First-principles data

GGA-PBEsol gives V2Se3 in P2_1/m a lowest optical phonon frequency at Γ (imaginary shown as negative) of 99.95 cm^-1.

DFT-LDA predicts that SrMgZn2 in R-3m has a lowest optical phonon frequency at Γ (imaginary shown as negative) of 89.91 cm^-1.